Simulation summary

Cu [Fm-3m], free-standing 1.86 nm thick (111) film, 9 atomic layers, with 9 F atoms/nm² adsorbed in an ordered layer on the top face | PBEsol on rescaled r2SCAN geometries (remark: not checked against measurements) | adsorption energy per F atom (against ½ F2, negative if bound, without zero-point energy) -2.68 eV
vacancy-compensated Ca-doped Pca2₁ ZrO<sub>2</sub>, Ca on 3.12% of cation sites and vacancies on 1.56% of O sites, (001)-oriented film at -2% epitaxial strain, biaxial, one Zr<sub>31</sub>CaO<sub>63</sub> special quasirandom structure, uniform switching through the t-phase | r2SCAN+rVV10 (remark: not checked against measurements) | switching barrier 35.2 meV per formula unit | energy of the reversed state relative to the start, with the dopants left in place 18.4 meV per formula unit | spontaneous polarization (half the charge switched along c) 54.5 μC/cm²